r2SCAN meta-GGA run on trigonal Cd7BeS6Se2 in P3m1, #156, (11-20) plane strained biaxially by +2%, remaining dimensions unchanged (remark: doubtful: two programs disagree under PBEsol) finished: total energy per atom referenced to zero strain = 7.390 meV/atom
rigid-ion Morse (force field) run on kyanite (Al2SiO5) in P-1, #2, ε = -2.4% along [100], all other strain components zero finished: total energy per atom referenced to zero strain = 6.589 meV/atom, tension-positive uniaxial stress = -9.958 GPa
r2SCAN meta-GGA run on hexagonal Ta4AuC2As in P-6m2, #187, ε_biax = -0.8% in the (0001) plane finished: total energy per atom referenced to zero strain = 2.326 meV/atom, average in-plane normal stress (+ tensile, − compressive) = -2.951 GPa
MACE-MPA-0 (machine-learned potential) run on tetragonal LaIr2Zn2 intermetallic in I4/mmm, #139, sheared by +5.4% between the [100] and [001] axes finished: total energy per atom referenced to zero strain = 1.341 meV/atom, tangential stress = 0.572 GPa
MACE-MPA-0 (machine-learned potential) run on tetragonal CrRhPtPd intermetallic in P4mm, #99, ε_biax = -1.5% in the (100) plane finished: total energy per atom referenced to zero strain = 9.066 meV/atom, average in-plane normal stress (+ tensile, − compressive) = -6.834 GPa
DFT (PBEsol) run on orthorhombic tantalum niobium vanadium nitride TaNb2VN4 in Pmm2, #25, ε_biax = +1% in the (001) plane finished: total energy per atom referenced to zero strain = 4.741 meV/atom, average in-plane normal stress (+ tensile, − compressive) = 7.404 GPa
PET-MAD-S 1.6 (machine-learned potential) run on tetragonal chromium boride Cr5B3 in I4/mcm, #140, ε_biax = +0.75% in the (001) plane finished: total energy per atom referenced to zero strain = 1.607 meV/atom, average in-plane normal stress (+ tensile, − compressive) = 3.768 GPa
SOGGA run on Cu2ZnGeTe4 in I-42m, +1.12% shear strain between [001] and [100] finished: total energy per atom referenced to zero strain = 0.361 meV/atom, tangential stress = 0.382 GPa
DFT (PBEsol) run on orthorhombic barium strontium nickel oxide Ba3SrNi4O8 in Imm2, #44, under uniaxial strain of +0.5% in the [001] direction finished: total energy per atom referenced to zero strain = 0.111 meV/atom, tension-positive uniaxial stress = 0.647 GPa
PET-OMAD-S (machine-learned potential) run on monoclinic CaIn2SiO6 in Cc, #9, ε_biax = -3.6% in the (001) plane finished: total energy per atom referenced to zero strain = 17.79 meV/atom, average in-plane normal stress (+ tensile, − compressive) = -6.139 GPa
r2SCAN+rVV10 run on rhombohedral graphite (C), under uniaxial strain of -1.5% in the [11-20] direction finished: total energy per atom referenced to zero strain = 6.870 meV/atom, tension-positive uniaxial stress = -16.70 GPa
r2SCAN+D3(BJ) run on CaS2C2O6F6 in R-3, -2.4% biaxial strain in the (0001) plane (remark: doubtful: the pseudopotential, basis or grid may have caused an error) finished: total energy per atom referenced to zero strain = 1.805 meV/atom, average in-plane normal stress (+ tensile, − compressive) = -0.297 GPa
r2SCAN meta-GGA run on rhombohedral Sr2SiGeH12 in R-3m, #166, ε_biax = +1.2% in the (0001) plane finished: total energy per atom referenced to zero strain = 0.610 meV/atom, average in-plane normal stress (+ tensile, − compressive) = 1.103 GPa
DFT (PBEsol) run on triclinic silver gold mercury oxide Ag3AuHg2O8 in P-1, #2, under uniaxial strain of +2% in the [100] direction finished: total energy per atom referenced to zero strain = 1.308 meV/atom, tension-positive uniaxial stress = 1.766 GPa
CHGNet 0.3.0 (machine-learned potential) run on trigonal lithium samarium palladium phosphide LiSmPd2P2 in P-3m1, #164, under uniaxial strain of +1.2% in the [1-100] direction finished: total energy per atom referenced to zero strain = 0.443 meV/atom, tension-positive uniaxial stress = 0.777 GPa
rVV10 run on C7H5P in Pc, +1% uniaxial strain along [010], other dimensions held finished: total energy per atom referenced to zero strain = 0.053 meV/atom, tension-positive uniaxial stress = 0.096 GPa
DFT (PBEsol) run on alpha-Bi, sheared by +2.25% between the [1-100] and [11-20] axes finished: total energy per atom referenced to zero strain = 1.246 meV/atom, tangential stress = 0.533 GPa
r2SCAN meta-GGA run on tetragonal cadmium mercury zinc sulfide CdHgZn2S4 in I-42m, #121, under uniaxial strain of -1% in the [001] direction finished: total energy per atom referenced to zero strain = 0.349 meV/atom, tension-positive uniaxial stress = -0.440 GPa
PET-OMat-S (machine-learned potential) run on monoclinic Ti4CoAl3 intermetallic in Cm, #8, ε_biax = +1% in the (001) plane finished: total energy per atom referenced to zero strain = 1.404 meV/atom, average in-plane normal stress (+ tensile, − compressive) = 1.469 GPa
r2SCAN-L run on tetragonal PdIn2Br4Cl2 in I4/mmm, #139, under uniaxial strain of -1% in the [001] direction finished: total energy per atom referenced to zero strain = 0.306 meV/atom, tension-positive uniaxial stress = -0.184 GPa
PET-OMAD-S (machine-learned potential) run on orthorhombic Sn2Si2CGe3 in Cmm2, #35, sheared by +3% between the [001] and [010] axes finished: total energy per atom referenced to zero strain = 2.636 meV/atom, tangential stress = 1.404 GPa
r2SCAN+D3(BJ) run on monoclinic SnGeBi4Te8 in Cm, #8, ε = +3% along [010], all other strain components zero finished: total energy per atom referenced to zero strain = 6.278 meV/atom, tension-positive uniaxial stress = 1.989 GPa
MACE-MPA-0 (machine-learned potential) run on ZrIrGa5 in P4/mmm, -2% biaxial strain in the (001) plane finished: total energy per atom referenced to zero strain = 7.359 meV/atom, average in-plane normal stress (+ tensile, − compressive) = -3.436 GPa
PET-OMat-S (machine-learned potential) run on monoclinic Pb9Sb8S21 in C2/c, #15, sheared by +3.38% between the [100] and [010] axes finished: total energy per atom referenced to zero strain = 1.690 meV/atom, tangential stress = 0.578 GPa